DFT results

We ran GGA-PBEsol on a (101̄0)-oriented Ga₂Cu₃Mg surface (P6₃/mmc) (t_film = 7.2 Å) (remark: doubtful) and found that its electronic DOS in a window of about ±0.2 eV centered on the Fermi energy is 0.440 states/eV per atom.
When Mg2MnI6 (P-31m) is calculated with SCAN+rVV10, the atomic volume is 34.1 Å^3/atom.
We ran GGA-PBEsol on a neutral rhodium monovacancy in Cu₉Pd₂Rh (P4/mmm) (pure-element reservoirs, 48-atom supercell) and found that its formation energy E_f is 1.10 eV.
We ran r2SCAN+D3(BJ) on a two-dimensional crystal of MoW₃S₈ (Pm) (thickness 1 layer) and found that its electron effective mass m* is 0.35 m₀.
We ran AM05 on Ag₆LaBa₂ (P6/mmm) (remark: doubtful: it includes the strain energy of another functional's geometry) and found that its E_f is -0.19 eV per atom.
We ran MS1 on a two-dimensional crystal of InSiS₃ (P3̄1m) (thickness 1 layer) and found that its calculated energy gap is 2.57 eV.
When a (112̄0)-oriented SnCdPb₃S₅ surface (R3m) (t_film = 4.1 Å) is calculated with vdW-DF2, the ionisation energy is 5.28 eV.
We ran HSE on a (101) film of Fe4CoSi (about 11 Å thick (on the ordered crystal's own axes), with Os for the outermost Fe) and found that its total magnetic moment per atom is 1.76 μB per atom.
We ran vdW-DF2 on a (110)-oriented Al₄Fe₅Si surface (P4/mmm) (t_film = 6.0 Å) and found that its total magnetic moment per atom is 0.56 μB per atom.
When GaMnGe (P4/nmm) is calculated with PBEsol+SOC, the electronic DOS in a window of about ±0.4 eV centered on the Fermi energy is 0.586 states/eV per atom and the maximum absolute m_orb over all atomic sites is 0.026 Bohr magnetons.
When a silver-on-copper substitution in CuPdYLa (F4̄3m) (1 out of 8) is calculated with GGA-PBEsol, the electronic DOS in a window of about ±0.4 eV centered on the Fermi energy is 0.788 states/eV per atom.
When the (100) surface of Ba2UCuO6 (I4/m) (8.5 Å film) is calculated with GGA-PBEsol, the mean distance to the closest neighbouring atom is 2.065 Å, the slab thickness between the outermost nuclei is 7.769 Å and the shortest interatomic distance d_min is 1.800 Å.